Simulation summary

IrNi2 (Immm) was studied in DFT-r2SCAN, where its area-weighted mean surface energy from the Wulff construction equals 2.28 J/m^2, its Wulff shape flatness equals 1.01, its crystal elongation from the Wulff construction equals 1.04, its Wadell sphericity of the Wulff polyhedron equals 0.93 and its formation energy of a 5-nanometer particle equals 0.240 eV per atom.
Within r²SCAN+rVV10, N4Sc3Ti (R-3m) is found to have an area-weighted mean surface energy from the Wulff construction of 1.614 J/m^2, a fraction of the Wulff shape covered by the predominant {hkl} family of 100 %, a Wulff shape flatness of 1, a crystal elongation from the Wulff construction of 1, a Wadell sphericity of the Wulff polyhedron of 0.81 and a formation energy of a 5-nanometer particle of -2.044 eV per atom.